Simulation summary

A Cl atom (in Cl4Mo; bonded to Mo) of the adsorbed product of the step O-H* + MoCl5 → O-MoCl4* + HCl on hydroxylated monoclinic HfO2(-111), with 2.3 terminal OH and 2.3 bridging OH per nm² (coverage 0.76 per nm²) was studied in r2SCAN+rVV10 (remark: the product may have lower forms), where its bond length d(Cl-Mo) equals 2.29 Å and its Δz above the uppermost heavy atom of the adsorbate-free surface equals 3.2 Å.
A Cl atom (in Cl3MoO; bonded to Mo, and to 2 Co of the surface) of the adsorbed product of the step MoOCl4 → MoOCl3* + Cl* on adsorbate-free Co (0001) facet (coverage 1.19 × 10¹⁴ cm⁻²) was studied in r2SCAN+rVV10 (remark: the product may have lower forms), where its bond length d(Cl-Mo) equals 2.59 Å, its d(Cl–Co_surf) equals 2.43 Å and its Δz above the uppermost heavy atom of the adsorbate-free surface equals 2.2 Å.
A Cl atom (bonded to Mo) of intact adsorbed MoO2Cl2 on bare W(110) (coverage 0.88 per nm²) was studied in r2SCAN+rVV10 (remark: partly dissociated, with a bond stretched by over 18%; at best metastable, as a reacted form is lower), where its bond length d(Cl-Mo) equals 2.30 Å and its Δz above the uppermost heavy atom of the adsorbate-free surface equals 3.5 Å.
Within r2SCAN+rVV10, a Cl atom (in Cl4Mo; bonded to Mo, and to Ni of the surface) of reacted MoCl5 (split into Cl4Mo (on Ni and Si) and Cl (on Si)) on bare Pnma-NiSi(010) (shortest cell edge along b) (coverage 0.89 × 10¹⁴ cm⁻²) (remark: the thin slab distorts; the surface is metastable, as it has a lower form; other products may be lower) is found to have a bond length d(Cl-Mo) of 2.40 Å, a d(Cl–Ni_surf) of 2.34 Å and a Δz above the uppermost heavy atom of the adsorbate-free surface of 2.6 Å.
A Cl atom (in ClMoO2; bonded to Mo; accepting an H bond from O) of the adsorbed product of the step O-H* + MoO2Cl2 → O-MoO2Cl* + HCl on GaN(0001), with OH on three in four of the top Ga atoms and H2O on the rest (coverage 0.95 per nm²) was studied in r2SCAN+rVV10 (remark: the slab has an unscreened polarization field; the surface is metastable, as it has a lower form; the product may have lower forms), where its bond length d(Cl-Mo) equals 2.41 Å, its hydrogen-bond distance to the H of the donor O–H group equals 2.38 Å and its Δz above the uppermost heavy atom of the adsorbate-free surface equals 2.3 Å.
A Cl atom (in Cl2HMoO2; bonded to Mo; one of 2 alike) of reacted MoO2Cl2 (split into Cl2MoO (on H and Si) and O (on Si)) on Si(111), with one H on each top Si atom (coverage 0.87 per nm²) was studied in r2SCAN+rVV10 (remark: other products may be lower), where its bond length d(Cl-Mo) equals 2.36 Å and its Δz above the uppermost heavy atom of the adsorbate-free surface equals 3.1 Å.
A Cl atom (bonded to Mo) of intact adsorbed MoO2Cl2 on adsorbate-free Rh (111) facet (coverage 1.01 × 10¹⁴ cm⁻²) was studied in r2SCAN+rVV10 (remark: at best metastable, as a reacted form is lower), where its bond length d(Cl-Mo) equals 2.31 Å and its Δz above the uppermost heavy atom of the adsorbate-free surface equals 4.6 Å.
Within r2SCAN+rVV10, a Cl atom (in ClMoO2; bonded to Mo) of the adsorbed product of the step O-H* + MoO2Cl2 → O-MoO2Cl* + HCl on AlN(10-10) with one OH on each surface Al atom and one H on each surface N atom (coverage 1.08 × 10¹⁴ cm⁻²) (remark: the surface is metastable, as it has a lower form; the product may have lower forms) is found to have a bond length d(Cl-Mo) of 2.30 Å and a Δz above the uppermost heavy atom of the adsorbate-free surface of 2.9 Å.
A Cl atom (in ClMoO2; bonded to Mo) of reacted MoO2Cl2 (split into ClMoO2 (on O and Ru) and Cl (on Ru)) on Ru(0001)-(2×2) with 0.25 ML of O in hcp sites (coverage 0.99 × 10¹⁴ cm⁻²) was studied in r2SCAN+rVV10 (remark: other products may be lower), where its bond length d(Cl-Mo) equals 2.27 Å and its Δz above the uppermost heavy atom of the adsorbate-free surface equals 3.4 Å.
A Cl atom (in C3H7Cl3MoO; bonded to Mo; accepting an H bond from O; one of 3 alike) of the adsorbed product of the step O-MoCl4* + iPrOH → O-MoCl3(OiPr)* + HCl (earlier: MoCl5 binds at O-H and loses Cl as HCl) on α-cristobalite SiO2(101) slab with single (Q3) silanols at a coverage of 4.9 nm⁻² (coverage 0.61 × 10¹⁴ cm⁻²) was studied in r2SCAN+rVV10 (remark: the product may have lower forms), where its bond length d(Cl-Mo) equals 2.36 Å, its hydrogen-bond distance to the H of the donor O–H group equals 2.12 Å and its Δz above the uppermost heavy atom of the adsorbate-free surface equals 1.3 Å.
A Cl atom (in ClMoO2; bonded to Mo; accepting an H bond from O) of the adsorbed product of the step O-H* + MoO2Cl2 → O-MoO2Cl* + HCl on hydroxylated (111)-oriented MgO slab with 13.1 bridged OH groups per nm² (coverage 1.09 × 10¹⁴ cm⁻²) was studied in r2SCAN+rVV10 (remark: the product may have lower forms), where its bond length d(Cl-Mo) equals 2.44 Å, its hydrogen-bond distance to the H of the donor O–H group equals 2.41 Å and its Δz above the uppermost heavy atom of the adsorbate-free surface equals 2.7 Å.